{"formula": "monoclinic HfO2", "case": "N–N complex (N_{i}–N_{i}), +1 charge state, S = 1/2, symmetry close to C1", "xc": "r2SCAN on HSE06 geometries", "remark": "this charge is never the stable one", "total net spin on hafnium atoms [electrons]": 0.05, "total net spin on nitrogen atoms [electrons]": 0.63, "total net spin on oxygen atoms [electrons]": 0.32}